DFT results

Within r2SCAN meta-GGA, the Ar(i) defect in sellaite (MgF2) (remark: this charge state isn't settled) is found to have a Bader charge of the Ar atom in charge state +2 of 0.39 e.
Within r2SCAN meta-GGA, the Ar(i) defect in ScAl7N8 [Cm] (atomically ordered alloy) (remark: the guest may have taken a host atom's site) is found to have a Bader charge of the Ar atom in charge state +3 of -0.15 e and a Bader charge of the Ar atom in charge state +2 of -0.16 e.